Computed values

## Ti-O bond-breaking step in the wet etch of Ti(OH)₃-OSi(OH)₃ (cluster model of Ti silicate) by aqueous H₂O₂ (O-O bond retained), 3 further explicit waters, etchant at 1 mol/L, a path on which the metal first binds the new group
ωB97M-V/SMD//B3LYP-D4 results
remark: this method missed its lab check; includes the metal's uptake of water; the metal may hold too few waters; forms with a further bridge, which can be much lower, were left out
electronic energy of the third intermediate relative to the separated reactants, with the bond whole and a new group other than water on the metal: -118.9 kJ mol⁻¹
E_el(TS4, H transfer) − E_el(separated reactants): -62.6 kJ mol⁻¹
electronic energy of the fourth intermediate relative to the separated reactants (with the bond whole and a new group other than water on the metal): -86.0 kJ/mol
ΔE_el(TS5, Ti–O cleavage) vs. separated reactants: -78.9 kJ mol⁻¹
E_elec(PC) rel. to isolated reactants: -92.5 kJ mol⁻¹